Calculated properties

With optPBE-vdW, we obtain for CuCrO2 (Cmcm, orthorhombic) ([100] axis strained uniaxially by -3%) a total magnetic moment per atom of 0.00 μB per atom.

With PBEsol, we obtain for Tl2NiBr5 (I4mm) an average volume per atom of 30.0 Å³/atom.